Computed values

compound, space group, system, functional, result
FeCo8Ir3B4, Pm, -, derived from the RPA on the volume (on r2SCAN's orbitals), density by the RPA 11.56 g/cm³
Bi₂NiMnO₆, "R3, #146", -, r2SCAN+U, volume 11.8 Å³ per atom
VSb₂, "I4/mcm, #140", "double counting: fixed, bands: pbesol, kelvin: 600", "PBEsol+DMFT at 600 K with a fixed double counting, paramagnetic", "paramagnet's gap by DMFT 0.0 eV; mass enhancement by DMFT 1.83; electronic heat capacity coefficient γ by DMFT, per formula unit 16.5 mJ/(mol K²); paramagnet's largest lasting local moment along one axis by DMFT 0.95 μB; largest instantaneous local moment along one axis by DMFT 2.16 μB"
SrMo₆Se₆, "P6̄, #174", -, DFT-HSE06, computed band gap 0.41 eV
NpPd₂Sb, "Fm3̄m, #225", -, r2SCAN+rVV10, formation energy -0.68 eV per atom
Cr₄MnAl₂, "I4/mmm, #139", "j: 0.2, double counting: fixed, bands: r2scan, kelvin: 600", r2SCAN+DMFT at 600 K with J = 0.2 eV and a fixed double counting, "magnetic ions' share of the states at the poorer edge of the gap by DMFT, taken as 0 if there is no gap or a wide band sets it 0.00 %"
magnetite (Fe3O4), Fd-3m, -, DFT-HSE06, computed band gap 0.81 eV
Sr₄S₃, "Pm3̄m, #221", -, DFT-r2SCAN, net magnetic moment 0.00 μB per atom
Mn₆CoGe, "Amm2, #38", -, DFT-r2SCAN, largest atomic moment 3.70 μB; magnetisation 0.90 T; size of the spin polarisation at Fermi level 3 %; lead of parallel spins over the best other order -104 meV per magnetic atom
VCr₂AlC₂, "P6₃/mmc, #194", -, DFT-r2SCAN, density 5.27 g/cm³; energy above competing phases -18 meV/atom; cohesive energy 5.38 eV/atom; states at Fermi level 0.48 per eV per atom
FeAlRh2O6, R3, -, r2SCAN+U, formation energy -1.75 eV per atom
GaRuNbO₆, "P1̄, #2", -, DFT-r2SCAN, net magnetic moment 0.00 μB per atom